Simulation summary

crystal & system & functional & remark & ⁶⁷Zn isotropic hyperfine interaction A_iso [MHz] & ⁶⁷Zn dipolar hyperfine coupling T (A∥ = a_iso + 2T) [MHz] \\
\hline
α-Al2O3 & Zn substituting for Al next to C substituting for Al, charge +1, spin 1/2, about C1 symmetry, nucleus: Zn with 5 O at 1.93 to 2.14 Å, part of the defect, 1.94 Å from the atom with the most spin & HSE06 & the isotropic part lacks core polarization & -17.9 & 3.12 \\